{"formula": "interstitial H near the interface of SiO2 on the polar faces of 4H-SiC", "case": "1.2 Å into the amorphous SiO2 from interface 1, the Si face, (0001), of 4H-SiC against SiO2, bonded to 1 C at charge +2, bonded to 1 Si at charge -1", "xc": "hybrid DFT (HSE06)", "remark": "one site in one model; this method missed its lab check", "Franck–Condon level for +1 → 0 above the valence band top of 4H-SiC [eV]": 2.45, "lattice relaxation energy following the vertical +1 → 0 transition [eV]": 0.80, "Franck–Condon level for 0 → +1 above the valence band top of 4H-SiC [eV]": 0.74, "lattice relaxation energy following the vertical 0 → +1 transition [eV]": 0.92, "mass-weighted structural difference between the equilibrium geometries in charge states +1 and 0 [amu^½ Å]": 1.9}